Simulation summary

At the HSE12s level, Nb2PdSi2 [Immm] (-1.5% uniaxial strain parallel to [100]) shows a volume of 14.9 Å³ per atom.